InGaZnO4 (amorphous, quench rate = 3 K/ps), O atom (bonded to 1 Ga and 2 Zn; 2.82 Å from the defect) at an O vacancy holding two H (charge 0; as two H on metals; the missing O was bonded to 1 In, 1 Ga and 1 Zn; nearest metals Zn at 2.1 Å, In at 2.1 Å, Zn at 2.7 Å, Ga at 3.0 Å and Ga at 3.1 Å)
functional: r2SCAN meta-GGA
remark: not checked against measurements; a learned potential made the glass; with the core hole its sign may differ
initial-state ΔBE(O 1s) vs. the O mean in the defect-free film: -0.25 eV
O 1s binding energy shift in the initial-state approximation, relative to the same atom without the defect: -0.26 eV